Calculated properties

According to RPBE, a (0001)-oriented surface of palladium telluride (Pd5Te) in P-62m, hexagonal has an adsorption energy of C by RPBE of 2.22 eV.

At the RPBE level, a (101)-oriented surface of hafnium nickel silicide (HfNiSi) in Pnma, orthorhombic shows an adsorption energy of C by RPBE of 1.92 eV.

According to RPBE, a (112)-oriented surface of MgPtZn2 intermetallic in I4/mmm, tetragonal (slab: large) has an adsorption energy of C by RPBE of 3.69 eV, an adsorption energy of O by RPBE of -0.47 eV and an adsorption energy of C less that of O by RPBE of 4.16 eV.

According to RPBE, the (10-14) La2AsN surface in R-3m, rhombohedral has an adsorption energy of C by RPBE of 2.00 eV.

At the RPBE level, the (100) AlW2GeSi2 surface in Aem2, orthorhombic (slab: large) shows an adsorption energy of C by RPBE of 1.66 eV, an adsorption energy of O by RPBE of -1.08 eV and an adsorption energy of C less that of O by RPBE of 2.74 eV.

According to RPBE, a (111)-oriented surface of palladium indium boride (Pd6In2B) in Fm-3m, cubic (slab: large) has an adsorption energy of C by RPBE of 4.13 eV, an adsorption energy of CH3 by RPBE of 1.04 eV and an adsorption energy of C less that of CH3 by RPBE of 3.10 eV.

According to RPBE, the (0001) 1T-CoTe2 surface has an adsorption energy of C by RPBE of 4.30 eV, an adsorption energy of CH3 by RPBE of 1.20 eV and an adsorption energy of C less that of CH3 by RPBE of 3.10 eV.

According to RPBE, a (11-22)-oriented surface of calcium rhodium copper arsenide (Ca6RhCu5As6) in P-62m, hexagonal has an adsorption energy of C by RPBE of 2.78 eV.

According to RPBE, TbCu4Cd intermetallic in F-43m, cubic has an adsorption energy of C by RPBE of 3.33 eV.

At the RPBE level, a (110)-oriented surface of ruthenium tungsten nitride (RuW5N6) in I4/mmm, tetragonal shows an adsorption energy of C by RPBE of 1.74 eV.

According to RPBE, a (112)-oriented surface of rhenium cobalt boride (ReCoB) in Pnma, orthorhombic has an adsorption energy of C by RPBE of 1.35 eV, an adsorption energy of O by RPBE of -0.82 eV and an adsorption energy of C less that of O by RPBE of 2.17 eV.

At the RPBE level, the (100) OsRu3GeSi3 surface in P2_1, monoclinic shows an adsorption energy of C by RPBE of 2.49 eV.

According to RPBE, a (131)-oriented surface of lanthanum nickel germanide (LaNiGe2) in Cmcm, orthorhombic has an adsorption energy of C by RPBE of 3.01 eV.

According to RPBE, a (110)-oriented surface of zirconium ruthenium osmium telluride (Zr8Ru7OsTe8) in F-43m, cubic has an adsorption energy of C by RPBE of 2.44 eV.

According to RPBE, a (001)-oriented surface of Ta7Ni18Pd3 intermetallic in P2_1/m, monoclinic has an adsorption energy of C by RPBE of 3.46 eV, an adsorption energy of O by RPBE of -0.54 eV and an adsorption energy of C less that of O by RPBE of 4.00 eV.

At the RPBE level, the (201) surface of Mo2FeB2 in P4/mbm (slab: large) shows an adsorption energy of C by RPBE of 1.58 eV, an adsorption energy of O by RPBE of -0.96 eV and an adsorption energy of C less that of O by RPBE of 2.53 eV.

According to RPBE, Pt15Zn13Al4 intermetallic in P4mm, tetragonal (slab: large) (remark: +3.74 eV and +3.73 eV on other faces) has an adsorption energy of C by RPBE of 3.15 eV.

According to RPBE, the (110) tetragonal WSi2 surface (slab: large) has an adsorption energy of C by RPBE of 1.85 eV, an adsorption energy of O by RPBE of -0.65 eV and an adsorption energy of C less that of O by RPBE of 2.51 eV.

According to RPBE, a (10-10)-oriented surface of NiPtSn2 intermetallic in P-3m1, trigonal has an adsorption energy of C by RPBE of 3.74 eV, an adsorption energy of CH3 by RPBE of 0.72 eV and an adsorption energy of C less that of CH3 by RPBE of 3.02 eV.

According to RPBE, a (103)-oriented surface of iridium zinc boride (Ir2ZnB2) in I4/mmm, tetragonal has an adsorption energy of C by RPBE of 3.23 eV.

According to RPBE, the (103) surface of ThVN2 in Pnma has an adsorption energy of C by RPBE of 1.91 eV.

According to RPBE, the (1110) surface of TiNi5Pt5ZnAl8 in I-4m2 has an adsorption energy of C by RPBE of 2.48 eV.

According to RPBE, the (100) GaNi2Co2FeMnGe surface in P-4m2, tetragonal (slab: large) has an adsorption energy of C by RPBE of 1.90 eV, an adsorption energy of O by RPBE of -0.14 eV and an adsorption energy of C less that of O by RPBE of 2.05 eV.

According to RPBE, the (10-11) Ir3Te2Se6 surface in R-3, rhombohedral has an adsorption energy of C by RPBE of 2.68 eV.

At the RPBE level, the (112) surface of NbGa2Al in I-4m2 shows an adsorption energy of C by RPBE of 2.56 eV.

At the RPBE level, the (110) Heusler SnPd2Sc surface (slab: large) shows an adsorption energy of C by RPBE of 2.56 eV, an adsorption energy of CH3 by RPBE of 0.85 eV and an adsorption energy of C less that of CH3 by RPBE of 1.71 eV.

At the RPBE level, a (111)-oriented surface of CaPt8Zn23 intermetallic in P4/mmm, tetragonal (slab: large) (remark: relaxed again to a volume 9% larger than its try's) shows an adsorption energy of C by RPBE of 3.33 eV, an adsorption energy of O by RPBE of -0.41 eV and an adsorption energy of C less that of O by RPBE of 3.75 eV.

At the RPBE level, a (0001)-oriented surface of nickel gold germanide (Ni27Au14Ge10) in P-3, trigonal (slab: large) shows an adsorption energy of C by RPBE of 4.09 eV, an adsorption energy of CH3 by RPBE of 1.22 eV and an adsorption energy of C less that of CH3 by RPBE of 2.87 eV.

According to RPBE, a (100)-oriented surface of palladium selenide (Pd4Se) in P-42_1c, tetragonal has an adsorption energy of C by RPBE of 1.40 eV.

At the RPBE level, the (10-11) surface of CaMgIrCu3 in R3m shows an adsorption energy of C by RPBE of 1.98 eV.

At the RPBE level, the (001) surface of Rh3GaAs2 in P21/m shows an adsorption energy of C by RPBE of 2.34 eV.

According to RPBE, the (100) surface of Pd3Sn2Ge in P21/c has an adsorption energy of C by RPBE of 4.15 eV, an adsorption energy of CH3 by RPBE of 0.68 eV and an adsorption energy of C less that of CH3 by RPBE of 3.47 eV.